formula, case, method, remark, result
In replacing Hf near the interface of an amorphous HfO₂ layer on amorphous In₃GaZn₂O₈, "7-coordinated site (all O) in amorphous HfO₂, 2.1 Å away from interface 2", TASK, one site in one model; involves a charge at which the stack's own anions bond to each other; the same calculation in HSE06 missed its lab check, effective U for charge state 0 -0.59 eV
C on Si's site near the interface of SiO2 on the polar faces of 4H-SiC (model 3), "1.7 Å into the amorphous SiO2 from interface 1, the Si face, (0001), of 4H-SiC against SiO2, at a site bonded to 4 O", TASK, one site in one model; the same calculation in HSE06 missed its lab check, effective U for charge state -1 -2.29 eV
near-interface Ga_As in the pseudomorphic In₀.₅Ga₀.₅As/InP(001) heterostructure, "distance into In₀.₅Ga₀.₅As from interface 2: 9.6 Å, first coordination shell of 2 Ga and 2 In", HSE06 hybrid DFT, one site in one model; this method missed its lab check, effective U for charge state -1 0.30 eV